DD-PBE0 on HSE06 geometries run on m-HfO2, scandium-tantalum pair (Sc_Hf–Ta_Hf), q = +1, S = 1/2, approximately C1 symmetry finished: total spin population on the Hf atoms = -0.03 electrons, total spin population on the O atoms = 1.04 electrons, total spin population on the Sc atoms = -0.01 electrons, total spin population on the Ta atoms = 0.00 electrons